First-principles data

Compound & Symmetry & Case & Method & Remark & Result \\
\hline
a 5-layer stack of BN in Ab Bc Ca Bc Ca stacking & - & sites lettered from the bottom, anions in capitals & rev-vdW-DF2 & not checked against measurements & valence band edge E_v relative to the vacuum above the top surface -5.763 eV; vacuum-aligned CBM (top-side vacuum reference) -1.631 eV \\
an interstitial O2 molecule in amorphous In-Ga-Zn oxide (In:Ga:Zn = 2:3:1) & - & at a site beside a void where it rests at charge 0 as a triplet O2 molecule, with O bonded to no metal, and O bonded to no metal & DD-PBE0 & a learned potential made the glass; not checked against measurements, and a related check on crystals missed; one site in one model & (-2/0) charge transition level below the CBM 1.07 eV; (-1/0) charge transition level below the CBM 1.04 eV; (-2/-1) charge transition level below the CBM 1.09 eV \\
diamond cubic Si & Fd-3m & interstitial Ga, in the lowest form on its migration path & HSE06 & the same calculation in r2SCAN missed its lab check & V_rel (q = +1, E_F = VBM) 14.9 Å³; relaxation volume for q = +1, E_F at the CBM 12.1 Å³ \\
Li2PtGa & F-43m & r2SCAN structure & r2SCAN with spin–orbit coupling & - & product of bulk resistivity and electron mean free path, ρ₀λ, for constant mean free path 8.96 ×10⁻¹⁶ Ω m² \\
β-Si3N4(0001) with 6.0 NH2 and 6.0 NH per nm² & - & C atom (in C7H9Ru; bonded to 3 C and Ru) of the adsorbed product of the step N-H* + Ru(EtCp)2 → N-Ru(EtCp)* + EtCpH, coverage 0.67 per nm² & HSE06 ΔSCF on r2SCAN+rVV10 geometries & its lab check passed, but had no case like this; the product may have lower forms & C 1s core-level binding energy (CLBE, from the surface's pre-adsorption vacuum level, aligned to one measured peak) 289.15 eV \\
CuAu-ordered GaAlAs2 & P-4m2 & Li on Ga's site, an ordered alloy & r2SCAN with HSE06 band edges & a further charge may be stable & q_max (stable charge states) 0.00 e; lowest stable charge state -2 e \\
amorphous oxide of Ga and Zn in the atomic ratio 5:1 & - & O atom (bonded to 2 Ga and 1 Zn; to 3 Ga and 1 Zn without the defect; 2.42 Å from the defect) at interstitial H (charge +1; as a hydroxyl; nearest metals Ga at 2.5 Å, Ga at 2.5 Å, Zn at 2.5 Å, Zn at 2.5 Å and Ga at 2.6 Å) & r2SCAN & not checked against measurements; a learned potential made the glass; includes a lasting rearrangement of the glass; without the cell's charged background, about 0.2 eV higher per unit of positive charge; with the core hole its sign may differ & initial-state chemical shift of the O 1s binding energy from its mean in the defect-free film -0.69 eV; initial-state contribution to the O 1s binding energy shift, referenced to the same atom with no defect present -1.12 eV \\
wurtzite Zn0.67Mg0.33O with Ge on 2.08% of the cation sites and compensating vacancies on 2.08% of the cation sites & - & stress-free, one quasi-random Zn30Mg16GeO48 cell & r2SCAN+rVV10 & - & mean Z* of Zn normal to the c axis 2.01 e; average Born effective charge of Zn, ∥ c 2.05 e; mean Z* of Mg normal to the c axis 1.89 e; average Born effective charge of Mg, ∥ c 1.97 e; mean Z* of Ge normal to the c axis 3.21 e; average Born effective charge of Ge, ∥ c 3.28 e \\
copper dialuminide & I4/mcm & interstitial phosphorus diffusion, at the highest-energy transition state for diffusion along [001], P coordinated by 5 Al and 4 Cu & r2SCAN & rough, from a coarse k-mesh & Ω_rel 23.2 Å³ \\
gaseous Si(OMe)4 & - & name: tetramethoxysilane & ωB97X-D3(BJ) & - & center-to-ligand Si-O separation 1.629 Å; smallest angle subtended at silicon by two bonded oxygen atoms 107 deg; ∠(O–Si–O)_max 114 deg \\
polar orthorhombic (Pca21) ZrO2 with Si on 6.25% of the cation sites & - & (001) film, -1% epitaxial strain, one Zr30Si2O64 SQS supercell & LDA & not checked against measurements & orientationally averaged static dielectric constant, clamped cell 25.9; through-thickness static dielectric constant at fixed strain 31.1; mean electronic dielectric constant 5.37; static relative permittivity ε_r along the long axis a at constant strain 19.4; ε_22(0), electronic plus ionic, at fixed strain 27.2; low-frequency dielectric constant along [001], the polar axis, at constant strain 31.1 \\
AlN(10-10) slab with a single H adsorbed on every top-layer N and a single NH2 on every top-layer Al & - & band of the antisymmetric N-H stretch of weakly hydrogen-bonded NH2 bonded to Al (6 modes per cell) at the reacting site before the step N-H* + HfCl4 → N-HfCl3* + HCl, cell area 0.9 nm² & PBEsol & not checked against measurements & surface-normal component of the infrared intensity per cell 4.5 km/mol \\
rock-salt magnesium oxide & - & vacant magnesium site, charge +2, spin 2, about D4h symmetry, nucleus: Mg with 6 O at 2.06 to 2.13 Å, 2.13 Å from the atom with the most spin, mean of 4 alike & PBEsol on HSE06 geometries & HSE06, which gave the structure, may spread the hole too far; not a gapped ground state in this method & C_Q(²⁵Mg) -1.07 MHz; Voronoi spin population of the atom -0.005 electrons \\
defect complex of an oxygen vacancy and an added nitrogen atom near the a-Al2O3/a-InGaZnO4 heterointerface & - & 1.5 Å into the a-InGaZnO4 from interface 1 & TASK & one site in one model; a metastable level in HSE06; the glass itself may hold the carrier; includes a wider rearrangement of the stack; the same calculation in HSE06 missed its lab check & ε(0/-1) − E_VBM, a-InGaZnO4 0.56 eV \\
gas-phase reaction TiCp2Cl2 + HF → TiCp2FCl + HCl & - & - & PBE0-D3(BJ) & not checked against measurements; the barrier from the reactants' complex may be much higher & single-step enthalpy barrier at 298 K from separated reactants 46.8 kJ/mol; entropy of the transition state relative to the separated reactants at 298 K and 1 bar, single step -141 J/(mol K) \\
aluminum phosphide & F-43m & Si_Al at the (111) intrinsic stacking fault, in the q = +1 charge state & HSE06 on r2SCAN geometries (VASP) & not checked against measurements; uncertain by about 0.005 eV from the potential step across the fault & dopant segregation energy at the site closest to the fault plane, taken from the side of the polar fault with the lower dopant energy, negative values meaning segregation is favored 0.056 eV; dopant segregation energy at the most favorable site near the fault, taken from the side of the polar fault with the lower dopant energy, negative values meaning segregation is favored 0.009 eV \\